Simulation summary

Formula  Space group  Case  Method  Result
HfZr4O10  R-3m  at p = 20 GPa  r2SCAN  a-axis length 3.515 angstrom; cell length c 43.05 angstrom; density 7.607 g/cc; average distance from each atom to its closest neighbor 2.149 angstrom; minimum first-shell coordination distance d_min of Zr 2.153 angstrom; distance from Zr to its farthest first-shell neighbor 2.157 angstrom
In4SbAs3  P3m1  (0001) in-plane biaxial strain of +1.6%  PBEsol  a-axis length 4.444 angstrom; cell length c 14.25 angstrom; density 5.491 g/cc; average distance from each atom to its closest neighbor 2.671 angstrom; minimum first-shell coordination distance d_min of Sb 2.779 angstrom; distance from Sb to its farthest first-shell neighbor 2.835 angstrom